First-principles data

Hf2Mn3Fe (R-3m, rhombohedral), neutral manganese on the iron site, 24-atom cell / r2SCAN (remark: doubtful) / DOS spin polarization near E_F: 16.56 % / total magnetic moment per cell: 20.79 μB / maximum site-projected spin moment: 2.697 μB
(110) RhNiCu4 surface (P4/mmm, tetragonal), 5.4 Å film / LDA / DOS spin polarization near E_F: -12.79 % / maximum site-projected spin moment: 0.157 μB
(110) Fe2Ni3Cu surface (P4/mmm, tetragonal), 5.3 Å film / HSE06 (remark: doubtful) / DOS spin polarization near E_F: 17.81 %
K2TiNbO6 (P4mm, tetragonal) / r2SCAN / DOS spin polarization near E_F: -64.13 % / maximum site-projected spin moment: 0.350 μB
Co3Si (P6_3/mmc, hexagonal), palladium atom occupying a silicon lattice site, 1 in 6 / r2SCAN / DOS spin polarization near E_F: -61.64 % / maximum site-projected spin moment: 1.704 μB
BaMoF6 (R-3, rhombohedral) / r2SCAN / DOS spin polarization near E_F: 100 % / maximum site-projected spin moment: 1.295 μB
L12 MnPt3 (Pm-3m, cubic) / LDA (remark: doubtful) / DOS spin polarization near E_F: 44.20 %
(110) PrAlGe surface (I4_1md, tetragonal), 4.4 Å film / PBEsol / DOS spin polarization near E_F: 77.02 % / maximum site-projected spin moment: 2.179 μB
Mg7TiH16 (Fm-3m, cubic), neutral vacancy on the magnesium sublattice (site 2 of 2), 24-atom cell / BLYP (remark: doubtful) / DOS spin polarization near E_F: 49.35 %
Heusler MnCo2Sn, iron atom occupying a cobalt lattice site, 1 in 16 / r2SCAN (remark: doubtful: the average over energy may be far from the value at the Fermi level itself, and can even change the other way) / DOS spin polarization near E_F: -6.93 %
Cu2Ti3CrS8 (R-3m, rhombohedral), neutral copper on the titanium site, 28-atom cell / r2SCAN (remark: not the ground state; doubtful) / DOS spin polarization near E_F: 10.67 % / total magnetic moment per cell: 4.772 μB
HfTiV2Se8, neutral vacancy on the selenium sublattice (next to 2 Hf and 1 V) in a sheet, 36-atom cell / PBEsol (remark: doubtful: the cells may be in different spin or electronic states, so their differences needn't come from the stated change) / DOS spin polarization near E_F: 11.46 % / total magnetic moment per cell: 3.378 μB
Ruddlesden–Popper Sr3V2O7 (I4/mmm, tetragonal), arsenic atom occupying an oxygen lattice site (site 2 of 3), 1 in 28 / r2SCAN+D3(BJ) / DOS spin polarization near E_F: 87.87 % / total magnetic moment per cell: 6.977 μB / maximum site-projected spin moment: 1.023 μB
La3Cu2BiO8 (P4mm, tetragonal), gold atom occupying a copper lattice site (site 1 of 2), 1 in 4 / TASK (remark: doubtful) / DOS spin polarization near E_F: -8.35 %
PtPd3Ni4 (C2/m, monoclinic), gold atom occupying a palladium lattice site (next to 8 Ni and 4 Pd), 1 in 12 / BEEF-vdW (remark: doubtful: the average over energy may be far from the value at the Fermi level itself, and can even change the other way) / DOS spin polarization near E_F: -57.00 %
Ni2As (Fm-3m), Fe substituting for Ni, 1 in 16 / r2SCAN (remark: doubtful) / DOS spin polarization near E_F: -2.67 % / total magnetic moment per cell: 4.395 μB
La6GaSb2, (10-10) thin film, about 15 Å thick (on the ordered crystal's own axes), with Ce for the outermost La / PBEsol / DOS spin polarization near E_F: 46.00 % / maximum site-projected spin moment: 1.233 μB
(110) VSnS4 surface (Imma, orthorhombic), 4.9 Å film / r2SCAN+rVV10 (remark: doubtful) / DOS spin polarization near E_F: 29.63 %
ThCr2Si2-type HoFe2Si2 / PBEsol / DOS spin polarization near E_F: -62.71 % / maximum site-projected spin moment: 3.721 μB
BaRhF6 (R-3m, rhombohedral), chlorine atom occupying a fluorine lattice site, 1 in 18 / LDA (remark: doubtful: the smearing may have much effect on the result) / DOS spin polarization near E_F: -33.12 % / total magnetic moment per cell: 2.489 μB / maximum site-projected spin moment: 0.593 μB
Sc3Ir2Co (P-3m1, trigonal) / r2SCAN (remark: doubtful: the average over energy may be far from the value at the Fermi level itself, and can even change the other way) / DOS spin polarization near E_F: 13.62 %
Ag2MnAlS4 (I-4, tetragonal), neutral vacancy on the silver sublattice (site 1 of 2), 32-atom cell / PBEsol / DOS spin polarization near E_F: 98.19 % / total magnetic moment per cell: 15 μB / maximum site-projected spin moment: 3.620 μB
(110) Fe3Co2Pd surface (P4/mmm, tetragonal), 5.8 Å film / HSE06 (remark: doubtful) / DOS spin polarization near E_F: 3.94 %
(11-20) CoAg3Cu2 surface (P3m1, trigonal), 6.8 Å film / BEEF-vdW (remark: doubtful) / DOS spin polarization near E_F: -42.20 %